Simulation summary

Calculations on Sr2Cu3O5 in Immm, No. 71 (-2.25% biaxial strain in the (001) plane, other dimensions held) with DFT-PBEsol yield a calculated energy gap of 0.0 eV.
With PBEsol+SOC, we obtain for SmCoSi in P4/nmm (at 3 GPa) a calculated energy gap of 0.0 eV.
Calculations on InGaSSe in R3m, No. 160 (-0.8% biaxial strain in the (0001) plane) with GW (G₀W₀@r²SCAN) yield a calculated energy gap of 2.0 eV.
With HSE06+D3, we obtain for C3H9ClSi in P2_1/m, No. 11 (at 4 GPa) a calculated energy gap of 7.6 eV.